Formula; Space group; Theory; Resistivity times mean free path along worst axis [×10⁻¹⁶ Ω m²]; Spin polarisation of current [%]
Ba2SrTaO6; C2/m; r2SCAN meta-GGA; 69.0; -100